First-principles data

HSE06 gives VPd2Au [R-3m] a calculated bandgap energy of 0.00 eV. HSE06+D3(BJ) gives Nb2VReS8 [Imm2] a cell volume per atom of 17.0 Å³/atom. r²SCAN predicts that RbIrSbO6 [P312] (at the lattice parameters of RbIrAsO6) has an average nearest-neighbor distance ⟨d_NN⟩ of 2.024 Å and a mean bond length between the Sb site and its 6 nearest neighbours of 1.971 Å. r2SCAN-L predicts that LiGa3 [Cmmm] (remark: doubtful: it includes the strain energy of another functional's geometry) has a formation enthalpy of -0.10 eV atom⁻¹.